Computed values

Task: estimate the r2SCAN result for Be3EuO4 (P-62c, hexagonal).
Answer: density 5.00 g/cm³, energy above competing phases 25 meV/atom and cohesive energy 6.08 eV/atom